First-principles data

Within LDA on rescaled PBEsol geometries, the (7 5 0) face of W (Im-3m) (off-cut from (110), not reconstructed) (remark: not checked against measurements) is found to have a work function of 4.83 eV. Experimentally, W (Im-3m) has a work function of 4.5 eV (approximate). Within harmonic transition-state theory on r2SCAN+rVV10//rev-vdW-DF2, the loss of one H atom from adsorbed CH3C(CH3)N to the Mo(111) surface, leaving CH3C(CH2)N* and H* (remark: the same calculation in rev-vdW-DF2 missed its lab check on barriers) is found to have a log₁₀ of the forward rate constant k_f (s⁻¹) at 200 °C of 9.0, a log₁₀ of the forward rate constant k_f (s⁻¹) at 300 °C of 9.7, a log₁₀ of the forward rate constant k_f (s⁻¹) at 400 °C of 10.2 and a log10 of the backward rate constant in site⁻¹ s⁻¹ at 300 °C and unit coverages of 3.2. Within harmonic transition-state theory on optB88-vdW//rev-vdW-DF2, the dissociation of adsorbed COOH into adsorbed CO and OH on the Al-terminated Al3Ti(110) surface (remark: the same calculation in rev-vdW-DF2 missed its lab check on barriers) is found to have a log₁₀ of the forward rate constant k_f (s⁻¹) at 200 °C of 10.1, a log₁₀ of the forward rate constant k_f (s⁻¹) at 300 °C of 10.6, a log₁₀ of the forward rate constant k_f (s⁻¹) at 400 °C of 10.9 and a log10 of the backward rate constant in site⁻¹ s⁻¹ at 300 °C and unit coverages of -1.6. A titanium interstitial defect (Ti(i)) in beta-Si3N4 (P6_3/m) (spin magnetic moments of 2 and 1 μB in charge states 0 and -1, respectively, metastable in charge state -1) was studied in DD-r2SCAN (remark: one charge is never the lowest (negative U); such values missed their lab check), where its vertical transition energy for radiative electron capture, initial charge state 0 equals 0.06 eV, its vertical optical ionization energy, electron to the conduction band, initial charge state -1 equals 1.32 eV, its vertical PL energy, valence band hole captured by the defect at q = -1 equals 5.64 eV and its vertical optical ionization energy, hole to the valence band, initial charge state 0 equals 6.89 eV. A Zn atom (bonded to 2 C, and to O and Al of the surface) of intact adsorbed ZnEt2 on bare α-Al2O3(0001) (coverage 0.73 per nm²) was studied in r2SCAN on r2SCAN+rVV10 geometries (remark: at best metastable, as a reacted form is lower), where its Zn Bader charge (ground state) equals 1.07 e, its q_Bader(Zn) with the core hole (hole charge included) equals 1.59 e and its adsorbate's uptake of Bader electrons in response to core ionisation (overstates the charge transfer) equals 0.20. Within ωB97M-V//ωB97X-D3(BJ), the gas-phase reaction Hf(CH3)2Cp2 + Si(O)(OSiH3)2 → Hf(OSi(OSiH3)2(cyclo[CHCHCHCHCH]))(CH3)2Cp (second reactant: a molecular model of a silanone, which is an Si=O; surface modeled: silica) is found to have an Eckart tunnelling correction κ for the highest-energy TS at 100 °C of 1, an Eckart tunnelling correction κ for the highest-energy TS at 200 °C of 1, an Eckart tunnelling correction κ for the highest-energy TS at 300 °C of 1 and an Eckart tunnelling correction κ for the highest-energy TS at 400 °C of 1. The reaction AcOH → OAc* + H* (by O-H scission, opening one of the surface's Si-O bonds; AcOH = acetic acid) on SiOCH model surface of methylated a-SiO2 (2.8 Si-CH3/nm², 1.4 OH/nm²) (cell footprint 1.45 nm², gas pressure set to 10 Pa) was studied in transition-state theory on r2SCAN+rVV10 (remark: this method missed its lab check on sticking probabilities; a lower, reacted state exists; one patch of a glass that a learned potential made; the product can fall back, so it assumes a further step that takes 1 s; the slab may have a lower form; with estimated vibrations), where its log10 of the net rate per site in s⁻¹ at 150 °C, ignoring competing reactions equals -13.8, its log10 of the net rate per site in s⁻¹ at 250 °C, ignoring competing reactions equals -13.9, its log10 of the net rate per site in s⁻¹ at 350 °C, ignoring competing reactions equals -14.0 and its log10 of the net rate per site in s⁻¹ at 450 °C, ignoring competing reactions equals -14.0. Within PBEsol + Boltzmann transport with a constant mean free path, Sc5Pd4Si6 (Immm) (relaxed using the r2SCAN functional, a the shortest axis and c the longest) (remark: not checked against measurements) is found to have a transverse orbital magnetoresistance Δρ/ρ at Bλ = 100 T nm (averaged over three axes) of 3.3 %, a transverse orbital magnetoresistance Δρ/ρ at Bλ = 1000 T nm (averaged over three axes) of 81 %, a three-axis-averaged longitudinal orbital magnetoresistance at Bλ = 100 T·nm of 1.5 % and a three-axis-averaged longitudinal orbital magnetoresistance at Bλ = 1000 T·nm of 28 %. A Zn atom (neighbours O at 1.92, 1.95 and 1.96 Å; H at 1.72 Å; nearest metal Zn at 2.84 Å; 1.72 Å from the defect) at interstitial H (charge 0; as H on metal; nearest metals Zn at 1.7 Å, Zn at 1.7 Å, Zn at 2.5 Å, Zn at 2.9 Å and Zn at 3.0 Å) in a-InZnO (In:Zn = 1:5) was studied in LAK on r2SCAN geometries (remark: a learned potential made the glass; the structure isn't a minimum in HSE06; the isotropic part lacks core polarization; this form is never the stable one in HSE06), where its Fermi contact term a_iso for ⁶⁷Zn equals -28.5 MHz, its ⁶⁷Zn HFC tensor principal value of least magnitude equals -17.8 MHz, its intermediate-magnitude ⁶⁷Zn A-tensor principal component equals -27.4 MHz and its principal ⁶⁷Zn hyperfine coupling constant of largest magnitude equals -40.4 MHz. the reaction Al(C2H5)3* → Al(C2H5)2* + C2H5* on Al-terminated θ-CuAl2(001) precovered with 6.2 C2H5 per nm² (1.46 nm² cell) was studied in harmonic transition-state theory on r2SCAN+rVV10//rev-vdW-DF2 (remark: the same calculation in rev-vdW-DF2 missed its lab check on clean surfaces' barriers; the surface itself rearranges; the layer rearranges into a higher form than its reference, and a lower one may exist; may be too fast, as any rise to the separated fragments isn't counted), where its log₁₀ of the forward rate constant k_f (s⁻¹) at 200 °C equals -10.5, its log₁₀ of the forward rate constant k_f (s⁻¹) at 300 °C equals -7.2, its log₁₀ of the forward rate constant k_f (s⁻¹) at 400 °C equals -4.9 and its log₁₀ of the reaction probability per gas-surface collision at 300 °C, without blocking by the layer equals -19.4. Within r2SCAN molecular dynamics, the recoil ejection of SiH from the surface of hydrogen-terminated silicon (110) surface with one H on each topmost atom (SiH recoiling as a unit along the outward normal, bound to the surface by 3 Si–Si bonds, its Si initially 1.22 Å below the uppermost atom, 1.25 nm² supercell at 0 K) (remark: not checked against measurements) is found to have an estimated asymptotic outward kinetic energy of SiH for an initial recoil energy of 10.53 eV of 0.35 eV. Within r²SCAN, the (22-41)[1-100] symmetric tilt GB in hcp Os (remark: this method missed its lab check) is found to have an E_GB of 2.394 J/m2 and an interfacial excess volume per unit area of 0.29 Å. an isolated pair of neutral Nb and Os atoms (lowest electronic state found, relative to the separate atoms) was studied in scalar-relativistic ωB97M-V (remark: not checked against measurements; lacks spin-orbit coupling, which matters here), where its E_int at R = 1.1 Å equals 132.3 eV, its E_int at R = 1.2 Å equals 77.61 eV, its E_int at R = 1.3 Å equals 44.08 eV, its E_int at R = 1.4 Å equals 23.51 eV, its E_int at R = 1.5 Å equals 11.07 eV and its E_int at R = 1.6 Å equals 3.757 eV. Within rev-vdW-DF2//r2SCAN+rVV10, tricarbonyl(trimethylenemethane)ruthenium adsorbed on a full inhibitor layer of (dimethylamino)trimethylsilane (bound by SiMe3(NMe2) → SiC5H14N* + ½ H2; 1.9 per nm²), less one molecule per cell, on pristine Ru(0001) (slab cell with a surface area of 1.57 nm²) (remark: not checked against measurements) is found to have an E_ads of the molecule (negative = bound) of -3.33 eV. A magnesium substitutional on gallium (MgGa) in zinc-blende GaSb (F-43m) (defects of charge -1 at 1 × 10²⁰ cm⁻³, no scattering by free electrons or holes) was studied in r2SCAN + T-matrix and Boltzmann transport (remark: this method missed its lab check on dopants that give free carriers), where its κ_lat at 300 K with the defects modeled as pure mass disorder equals 32.8 W/mK. SrAuSi3 (I4mm) (r2SCAN structure) was studied in HSE06 + Boltzmann transport with a constant relaxation time (remark: the same calculation in r2SCAN missed its lab check on Hall coefficients for a constant mean free path; so anisotropic that a polycrystal's value can lie far from the mean), where its low-field ordinary Hall constant at 295 K for a field applied along the a direction (positive if hole-like) equals 5.74 ×10⁻¹⁰ m³/C, its low-field ordinary Hall coefficient R_H at 295 K for B ∥ c equals 5.91 ×10⁻¹⁰ m³/C and its ordinary Hall coefficient R_0 in the weak-field limit at 295 K, averaged over directions (negative for electron-like carriers) equals 5.80 ×10⁻¹⁰ m³/C.